Calculated properties

Compound	Symmetry	Theory	Shear modulus G [GPa]	Young's modulus [GPa]	lab value
Zr2ZnN	Cmcm	r2SCAN	93	232	-
Al2S3	R-3c	PBEsol	56	143	-
Al1 Fe2	P-3m1	PBEsol	81	210	-
Be1 Cu1 Li1 O4 Si1	I-4	r2SCAN+rVV10	72	184	-
Mo1 Ti3	Immm	r2SCAN	53	141	-
Na1 Sn1	R-3m	r2SCAN	10	27	-
La2HfO5	P21/c	r2SCAN	72	187	-
Mg6MnV2O9	C2/m	r2SCAN+U	118	288	-
Co2PtCu2	Cmmm	r2SCAN	82	216	-
In1 Pt4 Y1	F-43m	r2SCAN	58	158	-
Fe1 Ir2 Na3 O9 Sc2	P63/mmc	r2SCAN	75	190	-
B1 Be2 N1 O6	Pma2	r2SCAN	33	89	-
As1 Mn1 Ni1	F-43m	r2SCAN	50	132	-
Be2TiO4	C2/c	r2SCAN	118	299	-
Nb1 Sb1 Sn1	Fmmm	r2SCAN	74	182	-
BaYAuTe3	Cmcm	r2SCAN+rVV10	19	50	-
Ba2SrPb2Sn4	P-3m1	r2SCAN+rVV10	21	53	-
rock-salt thorium monoarsenide	-	r2SCAN+rVV10	52	134	-
Co1 Cr4 Li1 S8	F-43m	r2SCAN	34	90	-
Al2 O4 V1	Pma2	r2SCAN+U	111	284	-
Mn3Sc2In6Al13O36	Cm	r2SCAN	93	242	-
MoSeS	P-3m1	r2SCAN+rVV10	29	74	-
Al3 Ni2 Th1	P6/mmm	r2SCAN	84	207	-
Ge1 Hf1 Os2	Fm-3m	r2SCAN	101	267	-
B20 P20 Si1	I-4m2	r2SCAN	169	379	-
SiB2O5	P21	r2SCAN+rVV10	26	60	-
ScZrPt2GeAs	P21/m	r2SCAN+D4	74	193	-
sodium iodide	P63/mmc	r2SCAN	10	24	NaI (Fm-3m): Young's modulus 22 GPa; NaI (cubic, Fm-3m): shear modulus 8.5 GPa (293 K, polycrystal average from single-crystal data)
NbIr2Zn	I4/mmm	r2SCAN	101	268	-
B4 Ti1	Immm	r2SCAN	197	459	-
ordered Ta0.5Nb0.5Os4	P4/m	r2SCAN	172	442	-
Ni2FeSbO6	Pna21	r2SCAN+U	60	160	-